low-density a-InGaZnO$_4$ model with ρ = 5.24 g·cm⁻³, O atom (bonded to 1 In, 1 Ga and 1 Zn at 1.82 to 2.08 Å), defect-free, quenched sample 7; HSE06 on r2SCAN geometries (remark: such values missed their lab check; a learned potential made the glass); ¹⁷O quadrupolar coupling constant C_Q 4.59 MHz
a-SiO$_2$ (4.1 OH/nm²), Cl atom (in ClSi; bonded to Si) of the adsorbed product of the step O-H* + (O)2SiCl2* → (O)3SiCl* + HCl (earlier: SiCl4 binds at O-H and loses Cl as HCl, then the grafted group loses Cl as HCl to another O-H), coverage 0.69 per nm²; HSE06 ΔSCF on r2SCAN+rVV10 geometries (remark: not checked against measurements; one small patch, and a learned potential made the glass; the surface is metastable, as it has a lower form; the product may have lower forms); ΔBE(Cl 2p3/2) vs. Cl bonded to Si in SiCl$_4$(g) -0.92 eV